First-principles data

r2SCAN gives Cu2AsSeS2 (Cmc21) an unscreened free-carrier plasma energy ħω_p of 2.29 eV, a smallest eigenvalue of the unscreened plasma frequency tensor of 1.89 eV, a lowest plasmon energy of 19.49 eV, an α_s (opaque sample) of 68 %, a visible transmittance T_vis at a film thickness of 10 nm of 53 % and a spectral width of the indefinite-permittivity range of 0.00 eV.
r2SCAN gives Ti4CBi2N (P-3m1) an unscreened free-carrier plasma energy ħω_p of 4.99 eV, a smallest eigenvalue of the unscreened plasma frequency tensor of 3.31 eV, a lowest plasmon energy of 15.96 eV, a localized surface plasmon resonance quality factor −ε_1/ε_2 at 633 nm of 0.16, an α_s (opaque sample) of 40 % and a visible transmittance T_vis at a film thickness of 10 nm of 27 %.
r2SCAN gives CoSn2 (I4/mcm) an unscreened free-carrier plasma energy ħω_p of 3.73 eV, a lowest plasmon energy of 15.48 eV, an α_s (opaque sample) of 43 %, a visible transmittance T_vis at a film thickness of 10 nm of 21 %, a spectral width of the indefinite-permittivity range of 0.00 eV and an average interband ε₂ between 800 and 2500 nm of 39.
r2SCAN gives LaMg3Ni2 intermetallic (C2/m) an unscreened free-carrier plasma energy ħω_p of 3.54 eV, a smallest eigenvalue of the unscreened plasma frequency tensor of 3.15 eV, a lowest plasmon energy of 11.76 eV, a localized surface plasmon resonance quality factor −ε_1/ε_2 at 633 nm of 0.34, an α_s (opaque sample) of 33 % and a visible transmittance T_vis at a film thickness of 10 nm of 24 %.
r2SCAN gives Mn2AuS4 (manganese gold sulfide) (Fd-3m) an unscreened free-carrier plasma energy ħω_p of 1.94 eV, a lowest plasmon energy of 19.47 eV, an α_s (opaque sample) of 58 %, a visible transmittance T_vis at a film thickness of 10 nm of 41 % and an average interband ε₂ between 800 and 2500 nm of 20.
r2SCAN predicts that ScMgPd4Ga2 (P4/mmm) has an unscreened free-carrier plasma energy ħω_p of 6.22 eV, a smallest eigenvalue of the unscreened plasma frequency tensor of 5.53 eV, a lowest plasmon energy of 12.89 eV, a localized surface plasmon resonance quality factor −ε_1/ε_2 at 633 nm of 0.11, an α_s (opaque sample) of 38 % and a visible transmittance T_vis at a film thickness of 10 nm of 40 %.
r2SCAN gives Ni2AuIn intermetallic (I-4m2) an unscreened free-carrier plasma energy ħω_p of 5.31 eV, a smallest eigenvalue of the unscreened plasma frequency tensor of 4.74 eV, a localized surface plasmon resonance quality factor −ε_1/ε_2 at 633 nm of 0.36, an α_s (opaque sample) of 38 %, a visible transmittance T_vis at a film thickness of 10 nm of 33 % and a spectral width of the indefinite-permittivity range of 0.00 eV.
r2SCAN predicts that Pd5AgP (P4/mmm) has an unscreened free-carrier plasma energy ħω_p of 4.99 eV, a smallest eigenvalue of the unscreened plasma frequency tensor of 4.83 eV, a localized surface plasmon resonance quality factor −ε_1/ε_2 at 633 nm of 0.26, an α_s (opaque sample) of 38 %, a visible transmittance T_vis at a film thickness of 10 nm of 27 % and a spectral width of the indefinite-permittivity range of 0.00 eV.
r2SCAN gives Y2CoGe (Amm2) an unscreened free-carrier plasma energy ħω_p of 2.37 eV, a smallest eigenvalue of the unscreened plasma frequency tensor of 1.61 eV, a lowest plasmon energy of 14.35 eV, an α_s (opaque sample) of 49 %, a visible transmittance T_vis at a film thickness of 10 nm of 28 % and a spectral width of the indefinite-permittivity range of 0.00 eV.
r2SCAN gives Sr2Mg5Zn12 intermetallic (R-3m) an unscreened free-carrier plasma energy ħω_p of 4.02 eV, a smallest eigenvalue of the unscreened plasma frequency tensor of 3.63 eV, a lowest plasmon energy of 11.41 eV, a localized surface plasmon resonance quality factor −ε_1/ε_2 at 633 nm of 1.0, an α_s (opaque sample) of 24 % and a visible transmittance T_vis at a film thickness of 10 nm of 20 %.
r2SCAN predicts that IrPtSi2 (iridium platinum silicide) (Pmc21) has an unscreened free-carrier plasma energy ħω_p of 4.00 eV, a smallest eigenvalue of the unscreened plasma frequency tensor of 2.93 eV, a lowest plasmon energy of 21.49 eV, an α_s (opaque sample) of 57 %, a visible transmittance T_vis at a film thickness of 10 nm of 32 % and a spectral width of the indefinite-permittivity range of 0.37 eV.
r2SCAN predicts that Ta3V8Pt intermetallic (R3m) has an unscreened free-carrier plasma energy ħω_p of 3.14 eV, a smallest eigenvalue of the unscreened plasma frequency tensor of 2.83 eV, a lowest plasmon energy of 16.07 eV, an α_s (opaque sample) of 37 %, a visible transmittance T_vis at a film thickness of 10 nm of 14 % and a spectral width of the indefinite-permittivity range of 0.00 eV.
r2SCAN gives Sc5PtGa4 intermetallic (P4/mmm) an unscreened free-carrier plasma energy ħω_p of 3.37 eV, a smallest eigenvalue of the unscreened plasma frequency tensor of 2.34 eV, a lowest plasmon energy of 13.93 eV, a localized surface plasmon resonance quality factor −ε_1/ε_2 at 633 nm of 0.11, an α_s (opaque sample) of 41 % and a visible transmittance T_vis at a film thickness of 10 nm of 22 %.
r2SCAN gives Ti2PtZn2 intermetallic (I4/mmm) an unscreened free-carrier plasma energy ħω_p of 4.72 eV, a smallest eigenvalue of the unscreened plasma frequency tensor of 4.65 eV, a lowest plasmon energy of 13.29 eV, an α_s (opaque sample) of 43 %, a visible transmittance T_vis at a film thickness of 10 nm of 24 % and a spectral width of the indefinite-permittivity range of 0.00 eV.
r2SCAN predicts that Ba2Pd7Al12 intermetallic (P-6) has an unscreened free-carrier plasma energy ħω_p of 3.21 eV, a smallest eigenvalue of the unscreened plasma frequency tensor of 2.05 eV, a lowest plasmon energy of 12.97 eV, a localized surface plasmon resonance quality factor −ε_1/ε_2 at 633 nm of 0.23, an α_s (opaque sample) of 40 % and a visible transmittance T_vis at a film thickness of 10 nm of 29 %.
r2SCAN predicts that FePtAl2 intermetallic (P4/mmm) has an unscreened free-carrier plasma energy ħω_p of 5.84 eV, a smallest eigenvalue of the unscreened plasma frequency tensor of 5.50 eV, a lowest plasmon energy of 19.70 eV, an α_s (opaque sample) of 45 %, a visible transmittance T_vis at a film thickness of 10 nm of 26 % and a spectral width of the indefinite-permittivity range of 0.00 eV.